Within r²SCAN+rVV10, a bilayer of WSSe (Se-W-S from the bottom) on WSSe (S-W-Se from the bottom) sliding from AbA BcB to AbA CaC stacking (at -2% biaxial strain, sites lettered from the bottom, anions in capitals) (remark: this method missed its lab check) is found to have a shear domain wall thickness in the FK model of 5.15 nm.
a bilayer of H-WSeTe (Te-W-Se from the bottom) on H-WSeTe (Se-W-Te from the bottom) sliding from AbA BcB to AbA CaC stacking (sites lettered from the bottom, anions in capitals) was studied in DFT (LDA) (remark: the same calculation in r2SCAN+rVV10 missed its lab check), where its shear domain wall thickness in the FK model equals 3.89 nm.